First-principles data

[ωB97M-V//r2SCAN+rVV10] α-AlF3(01-12) at its sixfold-coordinated site, reaction Al(acnac)* + F* + Hacnac(g) → Al(acnac)2* + HF(g) (acnac = 4-iminopent-2-en-2-olate) at a top Al atom (originally bonded to 6 F), in-plane supercell area: 1.92 nm2 (remark: not checked against measurements; a state may be metastable): energy change on ligand uptake = -0.14 eV